{"formula": "Ti3TaNb2Mn3Ru3", "sg": "Cmm2", "xc": "DFT-PBEsol", "energy of formation [eV/atom]": -0.44}
{"formula": "GeSe", "sg": "Pmn21", "xc": "hybrid DFT (HSE06)", "theoretical band gap [eV]": 1.06, "experiment": "GeSe (orthorhombic, Pnma): band gap 1.1 eV (indirect)"}